Calculated properties

| Crystal | Space group | Case | Functional | Remark | Result | lab value |
|---|---|---|---|---|---|---|
| SrMnF6 | R-3m, #166 | - | HSE06 | - | net magnetic moment 0.4 μB/atom | - |
| AuCuSn2 | P-3m1, #164 | (10-10)-oriented surface, d_slab = 3.7 Å | HSEsol | - | density of states within about 0.2 eV of the Fermi level 0.466 states/eV per atom | - |
| AsP3 | Cm | - | rVV10 | - | formation energy 0.1 eV/atom | - |
| full-Heusler FeCo2In | - | - | OFR2 | - | density of states within about 0.4 eV of the Fermi level 0.569 states/eV per atom; spin polarisation near the Fermi level -21.85 %; largest spin moment on one atom 2.862 μB | - |
| In6AlP2As5 | Cm, #8 | neutral indium vacancy (V_In) (site 3 of 6), 42-atom supercell, referenced to the pure elements | rev-vdW-DF2 | doubtful: it includes the strain energy of another functional's geometry | formation energy 2.8 eV | - |
| Ti2PSe2 | R-3m, #166 | two-dimensional (2D) nanosheet, number of layers: 2 | LDA (VWN) | - | density of states within about 0.2 eV of the Fermi level 0.415 states/eV per atom | - |
| Nb4CrN5 | I4/m, #87 | (100)-oriented surface, d_slab = 13.7 Å | r²SCAN | doubtful: the result may have an error that comes from the set-up or the analysis | largest spin moment on one atom 2.888 μB | - |
| MgZnCdHgTe4 | I-4, #82 | - | SCAN+rVV10 | - | volume 32 Å³/atom | - |
| Y5GeTe4 | I4/m, #87 | (001)-oriented surface, d_slab = 6.0 Å | HSEsol | - | computed band gap 0.0 eV | - |
| Nb10Ga3Sn3 | P1, #1 | neutral gallium vacancy (V_Ga) (next to 2 Ga and 8 Nb), 32 atoms per supercell | r2SCAN+SOC | - | density of states within about 0.4 eV of the Fermi level 0.628 states/eV per atom | - |
| Cu2ZnSnSe4 | I-42m, #121 | - | HSE06 | doubtful | computed widest gap near the Fermi level 0.638 eV | Cu2ZnSnSe4 (kesterite, I-4): band gap 1.05 eV (direct, at zone centre, diffuse reflectance and transmission) |
| Pt3Cu4 | R3m | (11-20) surface, 4.0 Å film | GGA-PBEsol | - | surface energy 2.2 J/m2 | - |
| AgAlSeS | I212121, #24 | - | WC | doubtful: it includes the strain energy of another functional's geometry | energy of mixing from AgAlS2 and AgAlSe2 in the I-42d structure 4.524 meV/atom | - |
| CaInAlF6 | P312, #149 | neutral copper interstitial defect (Cu_i), 27-atom supercell, referenced to the pure elements | AM05 | doubtful: it includes the strain energy of another functional's geometry | formation energy 3.2 eV | - |
| cubic Laves phase NpNi2 | - | - | GGA-PBEsol | - | density of states within about 0.4 eV of the Fermi level 2.005 states/eV per atom; spin polarisation near the Fermi level 61.72 %; largest spin moment on one atom 3.069 μB | - |
| MgIrAgIn | F-43m, #216 | neutral antisite silver on the iridium sublattice (Ag_Ir), 32-atom supercell, referenced to the pure elements | LDA | doubtful: it includes the strain energy of another functional's geometry | formation energy 0.0 eV | - |
| RbCaCl3 | I4/mcm | (100) surface, 11.0 Å film | HSE06 | - | electron affinity 1.8 eV | - |
| Ga3Al4N7 | Cm, #8 | zinc incorporated on the gallium sublattice (Zn_Ga) (site 1 of 3), 1/6 substitution | r²SCAN | - | lattice constant a 13.70 Å; lattice constant b 3.120 Å; lattice constant c 7.679 Å; mean distance from the doped site to its 4 nearest neighbours 2.001 Å; change in volume per atom 0.366 % | - |
| Fe3Co2Si3 | Cmmm, #65 | - | r²SCAN | - | volume 11 Å³/atom | - |
| Zr2Si2TeSe | P4mm, #99 | - | r²SCAN | - | bulk modulus 46 GPa | - |
| VPd2Cu | P4/mmm, #123 | (110)-oriented surface, d_slab = 3.8 Å | r²SCAN | - | surface energy 1.8 J/m2 | - |
| Sc5In2AlN8 | C222 | neutral Sc vacancy (site 4 of 4), 48-atom cell, from the pure elements | LDA | doubtful: it includes the strain energy of another functional's geometry | formation energy 9.4 eV | - |
| In3P2As | C2, #5 | (100)-oriented surface, d_slab = 18.9 Å | HSEsol | - | computed smallest direct gap 1.420 eV | - |
| gamma-MoC | P-6m2, #187 | lutetium incorporated on the molybdenum sublattice (Lu_Mo), 1/18 substitution | r²SCAN | - | density of states within about 0.4 eV of the Fermi level 0.327 states/eV per atom | - |